compound	symmetry	system	method	remark	result
CuAuAl2Te4	I-4, no. 82	conduction electrons	HSE06+SOC	-	Seebeck coefficient (1e+18 cm⁻³ doping, 900 K) -440 uV/K; Seebeck coefficient (1e+19 cm⁻³ doping, 900 K) -265 uV/K; Seebeck coefficient (1e+20 cm⁻³ doping, 900 K) -184 uV/K
Ag5(AsO4)F2	Amm2, no. 38	holes in the valence band	r2SCAN+SOC	The undoped crystal's own electrons and holes change the coefficient by 10 μV/K or more up to 10²⁰ per cm³ at 300 K, up to 10²⁰ at 600 K and up to 10²¹ at 900 K, and the second set's often at heavier doping and lower temperature too. Those values, of which some even have their sign reversed, hang on the gap, and on giving electrons and holes the same relaxation time. r2SCAN usually makes a gap too narrow. HSE06 gives these bands a gap of 1.15 eV	Seebeck coefficient (1e+18 cm⁻³ doping, 900 K) -73 uV/K; Seebeck coefficient (1e+19 cm⁻³ doping, 900 K) -69 uV/K; Seebeck coefficient (1e+20 cm⁻³ doping, 900 K) -15 uV/K; Seebeck coefficient (1e+21 cm⁻³ doping, 900 K) 142 uV/K
ordered Sb2Se0.75S2.25	P-1, no. 2	holes in the valence band	r2SCAN+SOC	The undoped crystal's own electrons and holes change the coefficient by 10 μV/K or more up to 10¹⁸ per cm³ at 900 K, and the second set's often at heavier doping and lower temperature too. Those values hang on the gap, and on giving electrons and holes the same relaxation time. r2SCAN usually makes a gap too narrow. In the DFT code and without spin-orbit coupling, HSE06 gives these bands a gap of 1.68 eV	Seebeck coefficient (1e+18 cm⁻³ doping, 900 K) 676 uV/K; Seebeck coefficient (1e+19 cm⁻³ doping, 900 K) 526 uV/K; Seebeck coefficient (1e+20 cm⁻³ doping, 900 K) 330 uV/K; Seebeck coefficient (1e+21 cm⁻³ doping, 900 K) 144 uV/K
ZnGaAlTeSe3	P1, no. 1	conduction electrons	r2SCAN+SOC	-	Seebeck coefficient (1e+18 cm⁻³ doping, 900 K) -625 uV/K; Seebeck coefficient (1e+19 cm⁻³ doping, 900 K) -428 uV/K; Seebeck coefficient (1e+20 cm⁻³ doping, 900 K) -244 uV/K; Seebeck coefficient (1e+21 cm⁻³ doping, 900 K) -112 uV/K
Li3PrBi2	P-3m1, no. 164	conduction electrons	r2SCAN+SOC	The undoped crystal's own electrons and holes change the coefficient by 10 μV/K or more up to 10²¹ per cm³ at 300 K, up to 10²¹ at 600 K and up to 10²¹ at 900 K, and the second set's often at heavier doping and lower temperature too. Those values hang on the overlap, and on giving electrons and holes the same relaxation time. r2SCAN can close a real gap. In the DFT code and without spin-orbit coupling, HSE06 gives these bands no gap	Seebeck coefficient (1e+18 cm⁻³ doping, 900 K) -23 uV/K; Seebeck coefficient (1e+19 cm⁻³ doping, 900 K) -24 uV/K; Seebeck coefficient (1e+20 cm⁻³ doping, 900 K) -34 uV/K; Seebeck coefficient (1e+21 cm⁻³ doping, 900 K) -71 uV/K
ordered Hg0.5Zn0.5S	Pmn21, no. 31	conduction electrons	r2SCAN+SOC	-	Seebeck coefficient (1e+18 cm⁻³ doping, 900 K) -370 uV/K; Seebeck coefficient (1e+19 cm⁻³ doping, 900 K) -194 uV/K; Seebeck coefficient (1e+20 cm⁻³ doping, 900 K) -72 uV/K
MgHfO3	R-3, no. 148	conduction electrons	r2SCAN+SOC	-	Seebeck coefficient (1e+18 cm⁻³ doping, 900 K) -845 uV/K; Seebeck coefficient (1e+19 cm⁻³ doping, 900 K) -647 uV/K; Seebeck coefficient (1e+20 cm⁻³ doping, 900 K) -448 uV/K; Seebeck coefficient (1e+21 cm⁻³ doping, 900 K) -248 uV/K
BaGaF5	P212121, no. 19	conduction electrons	HSE06+SOC	-	Seebeck coefficient (1e+18 cm⁻³ doping, 900 K) -561 uV/K; Seebeck coefficient (1e+19 cm⁻³ doping, 900 K) -364 uV/K; Seebeck coefficient (1e+20 cm⁻³ doping, 900 K) -177 uV/K
2H-MoS2	P63/mmc	electrons	HSE06+SOC	-	Seebeck coefficient (1e+18 cm⁻³ doping, 900 K) -736 uV/K; Seebeck coefficient (1e+19 cm⁻³ doping, 900 K) -539 uV/K; Seebeck coefficient (1e+20 cm⁻³ doping, 900 K) -343 uV/K; Seebeck coefficient (1e+21 cm⁻³ doping, 900 K) -162 uV/K
Cd4Te2SeS	I-42m, no. 121	holes in the valence band	HSE06+SOC	-	Seebeck coefficient (1e+18 cm⁻³ doping, 900 K) 635 uV/K; Seebeck coefficient (1e+19 cm⁻³ doping, 900 K) 440 uV/K; Seebeck coefficient (1e+20 cm⁻³ doping, 900 K) 259 uV/K; Seebeck coefficient (1e+21 cm⁻³ doping, 900 K) 120 uV/K
Ca6GeO8	Fm-3m, no. 225	conduction electrons	r2SCAN+SOC	-	Seebeck coefficient (1e+18 cm⁻³ doping, 900 K) -528 uV/K; Seebeck coefficient (1e+19 cm⁻³ doping, 900 K) -331 uV/K; Seebeck coefficient (1e+20 cm⁻³ doping, 900 K) -151 uV/K
Pb2TeO5	C2/c, no. 15	conduction electrons	HSE06+SOC	-	Seebeck coefficient (1e+18 cm⁻³ doping, 900 K) -613 uV/K; Seebeck coefficient (1e+19 cm⁻³ doping, 900 K) -416 uV/K; Seebeck coefficient (1e+20 cm⁻³ doping, 900 K) -229 uV/K; Seebeck coefficient (1e+21 cm⁻³ doping, 900 K) -100 uV/K
Sr2C3	Fdd2, no. 43	holes in the valence band	HSE06+SOC	-	Seebeck coefficient (1e+18 cm⁻³ doping, 900 K) 720 uV/K; Seebeck coefficient (1e+19 cm⁻³ doping, 900 K) 522 uV/K; Seebeck coefficient (1e+20 cm⁻³ doping, 900 K) 325 uV/K; Seebeck coefficient (1e+21 cm⁻³ doping, 900 K) 144 uV/K
Ta2NiRuSn2	I-42d, no. 122	holes in the valence band	r2SCAN+SOC	The undoped crystal's own electrons and holes change the coefficient by 10 μV/K or more up to 10¹⁹ per cm³ at 600 K and up to 10²⁰ at 900 K, and the second set's often at heavier doping and lower temperature too. Those values, of which some even have their sign reversed, hang on the gap, and on giving electrons and holes the same relaxation time. HSE06 gives these bands a gap of 0.64 eV	Seebeck coefficient (1e+18 cm⁻³ doping, 900 K) -69 uV/K; Seebeck coefficient (1e+19 cm⁻³ doping, 900 K) 79 uV/K; Seebeck coefficient (1e+20 cm⁻³ doping, 900 K) 290 uV/K; Seebeck coefficient (1e+21 cm⁻³ doping, 900 K) 179 uV/K
LiUO2(AsO4)·4H2O	P4/n, no. 85	holes in the valence band	HSE06+SOC	The holes are so heavy that they may hop rather than move in bands, which the calculation assumes	Seebeck coefficient (1e+18 cm⁻³ doping, 900 K) 800 uV/K; Seebeck coefficient (1e+19 cm⁻³ doping, 900 K) 602 uV/K; Seebeck coefficient (1e+20 cm⁻³ doping, 900 K) 404 uV/K; Seebeck coefficient (1e+21 cm⁻³ doping, 900 K) 203 uV/K
La2MgPtO6	R-3	holes	r2SCAN+SOC	-	Seebeck coefficient (1e+18 cm⁻³ doping, 900 K) 814 uV/K; Seebeck coefficient (1e+19 cm⁻³ doping, 900 K) 616 uV/K; Seebeck coefficient (1e+20 cm⁻³ doping, 900 K) 417 uV/K; Seebeck coefficient (1e+21 cm⁻³ doping, 900 K) 218 uV/K